First-principles data

C8H6O4 in #14 | r2SCAN+rVV10 | m*h,b: 1.2 mₑ | effective mass of holes at 12° to the bc-plane normal: 3.7 mₑ | hole effective mass at 12 degrees from the crystallographic c direction: 16 mₑ
Ga3NiSr4 in #25 | r2SCAN meta-GGA | shortest Ni–Ga bond length: 2.39 Å | smallest gallium–gallium separation d_min: 2.59 Å | shortest Sr–Ni bond length: 3.12 Å | shortest Sr–Ga bond length: 3.21 Å